Crystal & Space group & Case & Functional & Result \\
\hline
calcium titanium fluoride (CaTiF$_5$) & C2/c & substitutional O impurity at the F site (O$_{F}$) (site 1 of 3), site fraction 1/20 & HISS & computed largest gap near E$_F$ 3.192 eV; computed occupied-unoccupied gap 1.809 eV; net spin magnetization integrated over the cell 3 μ_B; largest local spin magnetic moment μ$_{spin}$ 0.769 μ_B \\
titanium tin selenide (TiSn$_4$Se$_{10}$) & P-3m1 & neutral H interstitial (H$_{i}$), simulation box of 45 atoms & HSE06+D3(BJ) & computed largest gap near E$_F$ 0.597 eV; computed occupied-unoccupied gap 0.000 eV \\
cesium gold oxide (Cs$_3$AuO) & P6$_3$/mmc & neutral Cs-site vacancy (V$_{Cs}$), simulation box of 30 atoms & r²SCAN & computed largest gap near E$_F$ 1.554 eV; computed occupied-unoccupied gap 0.043 eV \\
CuC2N3 & Cmcm & Co substituting for Cu, 1 in 8 & TPSSh & computed largest gap near E$_F$ 1.923 eV; computed occupied-unoccupied gap 1.923 eV; net spin magnetization integrated over the cell 2 μ_B; largest local spin magnetic moment μ$_{spin}$ 1.838 μ_B \\
SnHfSSe$_3$ & P3m1 & substitutional Cl impurity at the S site (Cl$_{S}$) (next to 3 Sn), site fraction 1/6 & HSE06+D3(BJ) & computed largest gap near E$_F$ 0.619 eV; computed occupied-unoccupied gap 0.000 eV \\
YGaI4 & C2/m & - & N12 & computed largest gap near E$_F$ 1.199 eV; computed occupied-unoccupied gap 1.199 eV \\
rubidium gold mercury sulfide (RbAuHgS$_2$) & P-1 & substitutional N impurity at the S site (N$_{S}$), site fraction 1/12 & PBEsol & computed largest gap near E$_F$ 1.159 eV; computed occupied-unoccupied gap 0.099 eV \\
In3Ga5P2As6 & C2 & neutral Ga vacancy (site 1 of 4), 32-atom cell & PBEsol & computed largest gap near E$_F$ 0.343 eV; computed occupied-unoccupied gap 0.000 eV \\
GeSi$_2$ & Amm2 & - & HISS & computed largest gap near E$_F$ 1.120 eV; computed occupied-unoccupied gap 1.120 eV \\
indium aluminum arsenide (In$_3$AlAs$_4$) & I-42m & substitutional S impurity at the As site (S$_{As}$), site fraction 1/16 & HSE06 & computed largest gap near E$_F$ 0.762 eV; computed occupied-unoccupied gap 0.000 eV \\
Mn$_2$Sr$_2$OSe$_2$F$_2$ & I4/mmm & substitutional As impurity at the Se site (As$_{Se}$), site fraction 1/8 & r2SCAN+rVV10 & computed largest gap near E$_F$ 1.119 eV; computed occupied-unoccupied gap 0.000 eV \\
Sb2AsS2 & C2/m & - & HISS+SOC & computed largest gap near E$_F$ 0.759 eV; computed occupied-unoccupied gap 0.759 eV \\